Computed values

Q: What does DFT-r2SCAN give for IGZO (R3m, #160) (+1.5% equibiaxial strain in (0001))?
A: The volume is 11.8 Å³/atom.

Task: estimate the GFN1-xTB (tight binding) result for Sn5Si9 (R3m, #160).
Answer: volume 25.2 Å³/atom

Q: What does rigid-ion Morse (force field) give for MgZn2O3 (P3m1, #156) (-4.5% equibiaxial strain in (10-10))?
A: The volume is 11.3 Å³/atom.

Task: estimate the DFT-r2SCAN result for ordered Hf0.75Ti0.25N (Pm-3m, #221) (+1.5% equibiaxial strain in (001)).
Answer: volume 11.3 Å³/atom

Task: estimate the PET-OMat-S (machine-learned potential) result for Ni2HgSi (P4/mmm, #123) (P = 8 GPa).
Answer: volume 12.8 Å³/atom

Task: estimate the PET-MAD-S 1.6 (machine-learned potential) result for Zr2NbN3 (Immm, #71) (+1.2% equibiaxial strain in (001)).
Answer: volume 11.9 Å³/atom

Q: What does PET-OMAD-S (machine-learned potential) give for Si8C7Ge (Pm, #6) (ε_[010] = +1.5%, uniaxial)?
A: The volume is 11.5 Å³/atom.

Task: estimate the SevenNet-l3i5 (machine-learned potential) result for Ca3Zr2O7 (I4/mmm, #139).
Answer: volume 14.7 Å³/atom